crystal & symmetry & case & functional & remark & result \\
\hline
C8H10Sb2 & P21/c & - & rVV10 & without LO-TO splitting & top zone-centre optical mode 2965 cm⁻¹ \\
Zn5Au & F-43m & - & HSE06 & - & computed band gap 0.00 eV \\
Mg2Ga2O5 & P63/mmc & - & PBEsol & - & min. optical phonon freq. at Γ (imag. as negative) 48.93 cm⁻¹; average high-frequency dielectric constant 3.754; optical reflectance for 589 nm light 11.89 %; index of refraction at 589 nm 2.053; optical constant k at λ = 589 nm 0.000; index of refraction at 193 nm 2.235 \\
GaLiK2F6 & Fm-3m & - & HSE06 & - & mean atomic volume 12.8 Å3/atom \\
LaY5As6 & C2/m & -2% biaxial strain in the (010) plane & PET-MAD-S 1.6 (machine-learned potential) & - & mean atomic volume 24.7 Å3/atom \\
ZnCd3Mg2S6 & P2/m & - & HSE06@PBE & - & computed min. direct gap 1.854 eV \\
Al4CuNi5 & P4/mmm & - & PET-OMat-S (machine-learned potential) & - & elastic stiffness coefficient c44 116.6 GPa; Voigt-Reuss-Hill Poisson ratio ν_VRH 0.343 \\
Lu2C & R-3m & - & PBEsol & - & mean atomic volume 19.9 Å3/atom \\
Ni2UP2 & I4/mmm & ε_[110] = +2.25%, uniaxial & HSE06 & - & computed band gap 0.00 eV \\
Pb2Sc2O5 & P4/mmm & on the lattice of Ba2Sc2O5 & r2SCAN & - & conduction-band effective mass 0.29 m0 \\
V2TiSrO8 & P-3m1 & (11-20) in-plane biaxial strain of +3.6% & r2SCAN & - & computed band gap 2.54 eV \\
Cd2SeTe & P-4m2 & - & Stillinger-Weber (force field) & - & mean atomic volume 30.7 Å3/atom \\